* platinum dialuminide (Fm3̄m), fluorite structure, uniaxial tension along [111], all other stress components relaxed: r2SCAN meta-GGA Young's modulus (at small strain) 135 GPa
* tungsten silicide (I4/mmm), C11b phase, under uniaxial compressive stress along [110]: r2SCAN meta-GGA Young's modulus (at small strain) 484 GPa
* ZnO (P63mc), wurtzite structure, in tension along [0001], other stresses relaxed: r2SCAN meta-GGA Young's modulus (at small strain) 146 GPa
* AuAl2 (Fm-3m), fluorite-type structure, in tension along [110], other stresses relaxed: r2SCAN meta-GGA Young's modulus (at small strain) 118 GPa
* Mo (Im-3m), in compression along [100], other stresses relaxed: r2SCAN meta-GGA Young's modulus (at small strain) 406 GPa
* elemental ruthenium (P6₃/mmc), under [101̄1] uniaxial tensile stress: r2SCAN meta-GGA Young's modulus (at small strain) 505 GPa
* TiN (Fm-3m), in tension along [100], other stresses relaxed: r2SCAN meta-GGA Young's modulus (at small strain) 585 GPa
* tantalum(III) nitride (P6̄m2), WC prototype, [0001] tensile loading, all other stresses zero: r2SCAN meta-GGA Young's modulus (at small strain) 812 GPa
* aluminum(III) oxide (R3̄c), corundum phase, under uniaxial tensile stress in the [101̄1] direction: r2SCAN meta-GGA Young's modulus (at small strain) 421 GPa
* titanium (P6₃/mmc), under [101̄0] uniaxial tensile stress: r2SCAN meta-GGA (remark: in r2SCAN the structure is unstable, or nearly so, even before it's strained) Young's modulus (at small strain) 140 GPa
* gallium monoarsenide (F4̄3m), [111] compression with full transverse and shear relaxation: r2SCAN meta-GGA Young's modulus (at small strain) 140 GPa
* Ru₂Al₃ (I4/mmm), Os₂Al₃ prototype, [100] tensile loading, all other stresses zero: r2SCAN meta-GGA Young's modulus (at small strain) 280 GPa
* aluminium (Fm3̄m), under [100] uniaxial tensile stress: r2SCAN meta-GGA Young's modulus (at small strain) 100 GPa
* Ga2O3 (C2/m), β-gallia-type structure, axes b < c < a, β = 104°, in tension along [010], other stresses relaxed: r2SCAN meta-GGA Young's modulus (at small strain) 279 GPa
* carbon (P6₃/mmc), graphite-type structure, uniaxial tension along [101̄0], all other stress components relaxed: r²SCAN+rVV10 Young's modulus (at small strain) 1077 GPa
* W (Im-3m), in tension along [210], other stresses relaxed: r2SCAN meta-GGA Young's modulus (at small strain) 432 GPa